First-principles data

crystal & functional & remark & result \\
\hline
reaction SiFN(CH$_3$)$_2$* → SiN(CH$_3$)$_2$* + F* on Si-terminated ZrSi$_2$(021) (axes c < a < b) & RPBE//rev-vdW-DF2 & not checked against measurements & ΔE$_r$ (each adsorbed species calculated separately) -0.40 eV \\
silyl-transfer reaction RhCl3 + SiHCl3 → Rh(SiCl3)Cl2 + HCl in the gas phase & transition-state theory with Eckart tunneling on PBE0-D3(BJ)//ωB97X-D3(BJ) & not checked against measurements; a ground state's spin is unsure; overstated, as the saddle lies below the reactants & log₁₀[k$_∞$(100 °C)/(cm³ molec⁻¹ s⁻¹)] -9.6; log₁₀[k$_∞$(200 °C)/(cm³ molec⁻¹ s⁻¹)] -9.6; log₁₀[k$_∞$(300 °C)/(cm³ molec⁻¹ s⁻¹)] -9.6; log₁₀[k$_∞$(400 °C)/(cm³ molec⁻¹ s⁻¹)] -9.9 \\